First-principles data

compound  symmetry  case  functional  remark  result
amorphous In-Ga-Zn oxide (In:Ga:Zn = 2:3:1)  -  Ga atom (bonded to 4 O; 3.15 Å from the defect) at an O vacancy (charge 0; the missing O was bonded to 3 In; nearest metals In at 1.4 Å, In at 2.1 Å, In at 2.2 Å, Ga at 3.1 Å and Zn at 3.3 Å)  LAK on r²SCAN geometries  such values missed their lab check; a learned potential made the glass  C_Q(⁷¹Ga) -14.5 MHz
diamond(111) slab whose top C atoms each bear a single H  -  Si atom (in C3H9Si; bonded to 3 C, and to C of the surface) of the adsorbed product of the step C-H* + SiMe3(NMe2) → C-SiMe3* + HNMe2, adsorbate coverage of 1.14 per nm²  HSE06 ΔSCF on r²SCAN+rVV10 geometries  its lab check passed, but had no case like this; the product may have lower forms  Si 2p3/2 core-level binding energy (CLBE, from the surface's pre-adsorption vacuum level, aligned to one measured peak) 104.50 eV
antiparallel bilayer of MgCl2 on ZrS2 with its upper layer shifted 7/12 of the cell's long diagonal from AbC CbA stacking  -  heterostructure strained to a common lattice, labels start at the bottom plane, capital letters mark anions, AbC AcB stacking sits at 1/3  r²SCAN+rVV10  not checked against measurements  stacking energy with respect to AbC AcB 11.94 meV per unit cell; vdW gap d_vdW (atomic plane to atomic plane) 3.185 Å; ΔV (top vacuum − bottom vacuum) 77.1 mV
WSi2  I4/mmm  Rh migration by the vacancy mechanism, on Si's site, paired with a vacancy of Si, rich limits set by the pure elements or spontaneous vacancies, ignoring other compounds  RPBE on r²SCAN geometries  the same calculation in r2SCAN missed its lab check; may not be converged with the cell's size; an upper bound; diffusion in real samples may be far faster  activation energy of diffusion with equilibrium vacancies, W-rich 1.86 eV; activation energy of diffusion with equilibrium vacancies, Si-rich 2.31 eV